First-principles data

Formula & Symmetry & Case & Method & Result \\
\hline
LaTiSbO$_{6}$ & P312 & - & HSE & calculated direct band gap 4.83 eV; bandgap calculated with spin–orbit coupling (SOC) 4.68 eV \\
Ca$_{4}$Al$_{2}$Si$_{2}$O$_{11}$ & C2 & - & r²SCAN & ρ 3.62 g/cm^3; ΔE vs. competing phases 34 meV/atom; cohesive energy per atom 6.24 eV per atom \\
magnesium cobalt oxide Mg$_{7}$Co$_{2}$O$_{9}$ & I4/mmm & - & r2SCAN+U & ρ 4.25 g/cm^3; ΔE vs. competing phases 2 meV/atom \\
sodium zinc arsenide NaZnAs & P4/nmm & - & r2SCAN+rVV10 & average volume per atom 20 Å³ per atom \\
radium palladium silicide RaPdSi & Pnma & - & r²SCAN & ρ 6.97 g/cm^3; ΔE vs. competing phases 63 meV/atom; cohesive energy per atom 4.04 eV per atom; N(E$_{F}$) 0.44 per eV per atom \\
Be$_{4}$BCl$_{3}$F$_{8}$ & Amm2 & - & r²SCAN & average volume per atom 17 Å³ per atom \\
Ti6N7 & P-3m1 & - & r²SCAN & calculated energy band gap 0.0 eV \\
K$_{3}$NbO$_{3}$(O$_{2}$) & Pnma & - & r²SCAN & average volume per atom 18 Å³ per atom \\
LuMo(PO4)3 & R-3 & - & r²SCAN & net spin moment 0.0 μB/atom \\
lead magnesium chloride Pb$_{2}$MgCl$_{6}$ & P$\bar{3}$ & - & r2SCAN+rVV10 & net spin moment 0.0 μB/atom \\
neodymium tantalum oxide NdTa$_{3}$O$_{9}$ & P2$_{1}$/m & - & r²SCAN & self-trapping energy E$_{ST}$ of a hole 1.03 eV; hole polaron level above the VBM 2.45 eV \\
Ba2MnPt2 & P-3m1 & - & r2SCAN+rVV10 & average volume per atom 32 Å³ per atom \\
Pt-Hg-Al compound Pt$_{5}$Hg$_{2}$Al & P4/mmm & - & r²SCAN & formation energy from the elements -0.3 eV per atom \\
NbTeSeI$_{2}$ & C2/m & - & r2SCAN+D4 & ρ 5.68 g/cm^3 \\
Li$_{6}$Cd$_{2}$ZnSi$_{3}$Se$_{12}$ & Pmn2$_{1}$ & - & r2SCAN+rVV10 & net spin moment 0.0 μB/atom \\
perovskite KMgF$_{3}$ & Pm$\bar{3}$m & (110) surface plane & r2SCAN+rVV10 & surface energy γ 1.0 J/m2 \\